Computed values

Formula & Space group & System & Theory & Remark & Result \\
\hline
orthorhombic As1 In4 Sb3 & Pmm2, #25 & (001) biaxial strain, ε = -2% & PET-OMat-S (machine-learned potential) & - & energy relative to the unstrained cell 4.529 meV/atom; mean in-plane stress, positive in tension -1.095 GPa \\
monoclinic Co3 Ni1 Sn1 Y1 & P2/m, #10 & - & r2SCAN & - & volume 15.6 Å³ per atom \\
tetragonal Ca1 Mg1 Se2 & P4/mmm, #123 & - & optB88-vdW & - & lowest optical phonon at the zone centre (negative if imaginary) 75.90 cm⁻¹ \\
tetragonal Cu1 Sc1 Si1 Te4 & I-4, #82 & - & PBEsol & - & elastic constant C44 12.39 GPa \\
Na2TaSBr5 & I4mm & - & PBEsol & doubtful & hole mass (harmonic mean over directions) 1.293 m_e \\
trigonal Fe2 Sb2 Sr1 & P-3m1, #164 & - & LDA & - & calculated band gap 0.00 eV \\
hexagonal Cu2 Ti1 & P6/mmm, #191 & - & PBEsol & - & resistivity times mean free path, ρλ (mean over directions) 8.534 10⁻¹⁶ Ω m²; resistivity times mean free path, ρλ (in the basal plane) 10.49 10⁻¹⁶ Ω m²; resistivity times mean free path, ρλ (along c) 6.216 10⁻¹⁶ Ω m²; Poisson's ratio (Hill average) 0.315; longitudinal speed of sound in a polycrystal 5.638 km/s; transverse speed of sound in a polycrystal 2.933 km/s \\
trigonal Hf2 O9 Pb3 Sn1 & P3m1, #156 & - & MACE-MPA-0 (machine-learned potential) & - & elastic constant C44 54.22 GPa; Poisson's ratio (Hill average) 0.287; longitudinal speed of sound in a polycrystal 4.789 km/s; transverse speed of sound in a polycrystal 2.618 km/s; elastic Debye temperature 356.0 K \\
Rb2CuAuC4 & Pmmm & at 1.5 GPa & HSE06 & - & longest distance from C to its first shell of neighbours 1.238 Å; change in volume -8.611 % \\
orthorhombic As1 La2 N2 Ni4 P1 & Amm2, #38 & - & HSE06 & - & energy of formation -0.80 eV per atom \\
rhombohedral As7 B4 Ga3 & R3m, #160 & - & HSE06 & - & calculated smallest direct gap 1.032 eV \\
MgAg4Sn & F-43m & on the lattice of MgCu4Sn & r2SCAN & without LO-TO splitting & top optical phonon 468 cm⁻¹ \\
orthorhombic S1 Se2 Sn2 Te1 Zn2 & Pmm2, #25 & - & r2SCAN & - & energy of formation -0.35 eV per atom \\
cubic Mo1 Pt1 Ta2 & Fm-3m, #225 & - & LAK & - & energy of formation -0.33 eV per atom \\
monoclinic Al3 In1 N6 Sc2 & Pm, #6 & - & PET-OMat-S (machine-learned potential) & - & volume 10.2 Å³ per atom \\
orthorhombic Bi3 Sb1 Y4 & Cmmm, #65 & - & OFR2 & - & volume 30.1 Å³ per atom \\
rhombohedral Au4 Li1 Y1 & R3m, #160 & cell parameters taken from YPdAu4 & r2SCAN & - & mean distance to the nearest neighbour 2.837 Å; mean distance from the Li site to its 6 nearest neighbours 2.720 Å \\
In4SnO8 & C2/m & -2.4% uniaxial strain along [001], other dimensions held & DD-RSH-CAM & - & calculated smallest direct gap 4.339 eV \\
SrPdCd & P-6m2 & - & r²SCAN+SOC & - & volume 26.4 Å³ per atom \\
TaNb2Mo5 & I4/mmm & -0.5% biaxial strain in the (001) plane & r²SCAN+SOC & - & density of states within about 0.2 eV of the Fermi level 0.511 states/eV per atom; energy relative to the unstrained cell 1.141 meV/atom; mean in-plane stress, positive in tension -2.319 GPa \\
HfTi2Pt9 & P-3m1 & - & MACE-MPA-0 (machine-learned potential) & - & transverse speed of sound in a polycrystal 2.452 km/s; elastic Debye temperature 326.2 K \\
Ba2CaAl2As4 & C2/m & - & PBEsol & - & shear modulus (Hill average) 27.23 GPa; Young's modulus (Hill average) 68.10 GPa; Poisson's ratio (Hill average) 0.250; longitudinal speed of sound in a polycrystal 4.168 km/s; transverse speed of sound in a polycrystal 2.405 km/s; elastic Debye temperature 267.7 K \\
rhombohedral Cd1 In1 O4 Y1 & R3m, #160 & - & PBEsol & - & volume 15.0 Å³ per atom \\
hexagonal C2 Ga1 Mo4 Zn1 & P-6m2, #187 & - & r²SCAN+rVV10 & - & volume 13.1 Å³ per atom \\